Computed values

With transition-state theory on r2SCAN+rVV10, we obtain for the reaction [C5H4N]* + HfCl4 → Cl* + [C5H4N]HfCl3* at a full inhibitor layer of pyridine (bound by pyridine → C5H4N* + ½ H2; 4.7 per nm²), less one molecule per cell, on Cu (111), bare (1.48 nm² supercell, gas pressure 10 Pa) (remark: not checked against measurements; from a constrained structure, not a true saddle; the product can fall back, so it assumes a further step that takes 1 s; with estimated vibrations) a base-10 logarithm of the per-site net rate in s⁻¹ at 150 °C, assuming no competing reactions of -11.1, a base-10 logarithm of the per-site net rate in s⁻¹ at 250 °C, assuming no competing reactions of -11.3 and a base-10 logarithm of the per-site net rate in s⁻¹ at 350 °C, assuming no competing reactions of -11.4.
Calculations on P on the Si site paired with C on the Si site in β-trisilicon tetranitride in P6$_3$/m (minimum-energy configuration at every charge state) with hybrid DFT (HSE06) (remark: not checked against measurements) yield a change in defect formation energy at -1.5% volumetric strain under hydrostatic deformation, charge state -1, Fermi level at the VBM of -139 meV, a change in defect formation energy at +1.5% volumetric strain under hydrostatic deformation, charge state -1, Fermi level at the VBM of 126 meV, a strain-induced shift in formation energy under -2% in-plane biaxial strain on (001), q = -1, E$_F$ = E$_{VBM}$ of -488 meV, a strain-induced shift in formation energy under +2% in-plane biaxial strain on (001), q = -1, E$_F$ = E$_{VBM}$ of 385 meV, a change in defect formation energy at -1% strain under uniaxial stress along [100] for charge state -1, most favorable orientation, Fermi level at the VBM of -91 meV and a change in defect formation energy at +1% strain under uniaxial stress along [100] for charge state -1, most favorable orientation, Fermi level at the VBM of 44 meV.
With DFT (r2SCAN), we obtain for an O vacancy defect paired with N on the O site in monoclinic indium gallium zinc oxide (InGaZnO$_4$) in P2/m (cation-ordered structure, O site coordinated by 2 Ga + 2 Zn (mean distance 1.99 Å) and O site coordinated by 2 Ga + 2 Zn (mean distance 1.99 Å), total magnetic moment 1 μB for q = +2 and 0 μB for q = +1, metastable configuration at q = +2) (remark: the pair isn't bound at some charges; one charge would lose its carrier to a band; from an extrapolated curve; such values missed their lab check) a lattice relaxation energy in charge state +2, starting from the relaxed structure of charge state +1 of 0.57 eV and a Huang–Rhys factor S for relaxation in charge state +2 from the geometry of charge state +1 of 16.
Calculations on Mg/Ta co-substituted anatase TiO$_2$ with 1 Mg and 2 Ta on the Ti sublattice per 16 f.u. (lowest-energy config. found, stress = 0, SG P$\bar{4}$m2, ideal anatase axes, a ≤ b, single domain, const. strain, T = 0 K) with DFT (LDA) (remark: the same calculation in r2SCAN+rVV10 missed its lab check) yield a mean static dielectric constant ε$_0$ of 41.2, a zero-frequency relative permittivity along a of 50.3, a b-axis static dielectric constant of 50.3 and a static relative permittivity along the c axis of 23.0.
Calculations on Si–Si bond oxidation by H$_2$O$_2$ in water (SiH$_2$(OH)-Si(SiH$_3$)(GeH$_3$)$_2$ cluster model of SiGe) (3 extra explicit H2O, [etchant] = 1 M, multistep oxidation pathway) with r2SCAN-D4/SMD//B3LYP-D4 (remark: this method missed its lab check; in ωB97M-V/SMD it lies below a neighboring minimum, so is no barrier from that side) yield a Gibbs energy change at 25 °C on going from the separated reactants to transition state 1 (Si-O formation accompanied by 2 H transfers) of 62.1 kJ mol⁻¹ and a ΔG‡ of TS2 (2 H transfers) measured from the separated reactants at 25 °C of 57.8 kJ mol⁻¹.
Calculations on the gas-phase reaction InCl3 + H2S → InCl2(SH) + HCl with transition-state theory on CCSD(T)//PBE0-D3(BJ) (remark: not checked against measurements; the saddle lies below the separated products; the barrier from the reactants' complex may be much higher) yield a log10 of the pseudo-first-order rate constant in s⁻¹ at 100 Pa of co-reactant and 200 °C of 2.1, a log10 of the pseudo-first-order rate constant in s⁻¹ at 100 Pa of co-reactant and 300 °C of 2.2 and a log10 of the pseudo-first-order rate constant in s⁻¹ at 100 Pa of co-reactant and 400 °C of 2.3.
With PBE0-D3(BJ)//ωB97X-D3(BJ), we obtain for the gas-phase dissociative ionization e⁻ + GaMe(OiPr) → Ga(OiPr) + CH3⁺ + 2 e⁻ (remark: not checked against measurements) a thermodynamic threshold energy at 0 K of 10.93 eV.
With ωB97X-D3(BJ), we obtain for gaseous SnH(CF3)⁻ (doublet, anion of: hydrido(trifluoromethyl)tin) a ZPE of 0.478 eV, a lowest harmonic vibrational wavenumber of 123 cm⁻¹ and a harmonic wavenumber of the highest-frequency mode of 1639 cm⁻¹.
With DFT (r2SCAN), we obtain for N_O in amorphous In-Zn oxide (In:Zn = 1:3) (on a host O site, original nearest neighbours Zn (1.99 Å), Zn (2.02 Å), In (2.13 Å) and In (2.30 Å)) (remark: a learned potential made the glass; not checked against measurements, and a related check on crystals missed; one site in one model) a ΔE$_{rxn}$ of O vacancy filling (½N$_2$ reference, charge 0 → -1, E$_F$ = E$_C$, negative when favored) of 0.33 eV and a ΔE$_{rxn}$ of O vacancy filling (½N$_2$ reference, charge +2 → -1, E$_F$ = E$_C$, negative when favored) of 1.00 eV.
With PBE0-D3(BJ)/SMD//B3LYP-D4 with 12 explicit outer waters, we obtain for the aqueous equilibrium [CeF5(H2O)2]⁻ + F⁻ ⇌ [CeF6]²⁻ + 2 H2O (remark: the same calculation in ωB97M-V/SMD missed its lab check; the method's mean absolute error on like measurements is 2.2 log units) a log stability constant (log₁₀ K) at 25 °C of 0.0.
Calculations on an ordered monolayer of the carboxylic acid C3H6O2 (R-COOH → RCOO* + H*, R = ethyl, H* on a surface anion) on bare monoclinic WO3(001) (1.84 molecules per nm², 1 per cell) with rev-vdW-DF2 (remark: protons moved, so the layer isn't quite the equation's product) yield a mean molecule–substrate bond count of 1 per molecule and a bond distance between the adsorbate O and the surface W of 2.19 Å.
Calculations on a regular indium–oxygen bond near the interface of amorphous SiO$_2$ deposited on amorphous InGaZnO$_4$ (model 2) (0.4 Å into the amorphous SiO2 from interface 1, total charge 0, reaction: In-O + NH3 → In-NH2 + H-O) with r2SCAN+rVV10 (remark: one path at one site in one model; the bonds that change differ from those named; may include a change elsewhere in the stack; not checked against measurements) yield an E$_{IS}$ − E(site⁰) − E(NH$_3$, gas) of -0.84 eV, an E$_{TS}$ − E(site⁰) − E(NH$_3$, gas) of 2.26 eV and an energy of the reaction-path end point relative to the neutral site and NH$_3$ at infinite separation of 1.87 eV.
Calculations on the N self-interstitial in gallium(III) nitride (GaN) (charge 0, spin 1/2, about Cs symmetry, nucleus: Ga with 4 N at 1.88 to 1.94 Å, 1.88 Å from the atom with the most spin) with hybrid DFT (HSE06) yield an e²qQ/h for ⁶⁹Ga of 20.8 MHz, a quadrupole asymmetry parameter of 0.01, a N↑ − N↓ in the atom's Voronoi cell of -0.004 electrons, a s-orbital spin population in the atom's PAW sphere of -0.004 electrons, an atomic p spin population ρ$_p$ (PAW sphere) of -0.009 electrons and an integrated d spin density inside the atomic PAW sphere of 0.005 electrons.
Calculations on B on the Zn site in zinc(II) selenide (ZnSe) (defect charge +1, conc. 1E20 cm-3, temp. 300 K, relaxation-time approx., w/o free-carrier scattering) with HSE06 (partly with r2SCAN force constants) + T-matrix and Boltzmann transport (remark: the same calculation in r2SCAN missed its lab check on dopants that give free carriers; the defect's scattering is probably a little low) yield a frequency below which phonons carry 50% of the heat of 1.2 THz and a MFP below which phonons contribute 50% of the lattice thermal conductivity of 130 nm.
Calculations on the gas-phase reaction SnMe(NH2)3 → SnMe(NH2)2 + NH2 with ωB97M-V//PBE0-D3(BJ) (remark: not checked against measurements) yield an enthalpy of bond dissociation at 298 K of 312.2 kJ mol⁻¹, a G(products) − G(reactants) at 298 K and 1 bar of 262 kJ mol⁻¹, a G(products) − G(reactants) at 500 K and 1 bar of 228 kJ mol⁻¹ and a G(products) − G(reactants) at 700 K and 1 bar of 195 kJ mol⁻¹.
Calculations on the electron-induced dipolar dissociation of gaseous RhOCl into Cl⁻ and RhO⁺ with PBE0-D3(BJ)//ωB97X-D3(BJ) (remark: not checked against measurements) yield a thermodynamic threshold energy at 0 K of 8.49 eV.